(01$\bar{1}$2) Ac2 O3 surface (space group P$\bar{3}$m1) by r2SCAN -> specific surface energy 0.82 J/m²
(110) Co1 U1 surface (space group I2$_{1}$3), no spin by r2SCAN -> specific surface energy 2.02 J/m²
(311) Ge3 Nb12 Rh1 surface (space group Fm$\bar{3}$) by r2SCAN -> specific surface energy 2.23 J/m²
(14$\bar{5}$0) Bi3 Pb4 surface (space group P6$_{3}$/m) by r2SCAN+rVV10 -> specific surface energy 0.43 J/m²
(201) Al1 Au2 In3 Li4 Mg4 Pt2 surface (space group Cmm2) by r2SCAN -> specific surface energy 0.93 J/m²
(131) Al1 B12 Li1 Mg2 Y2 surface (space group Pmc2$_{1}$) by r2SCAN -> specific surface energy 1.95 J/m²
(100) C4 Ca1 Y1 surface (space group I4$_{1}$/amd) by r2SCAN -> specific surface energy 0.59 J/m²
(001) Hf1 O25 Sb1 Ta7 Te1 surface (space group Amm2) by r2SCAN -> specific surface energy 0.79 J/m²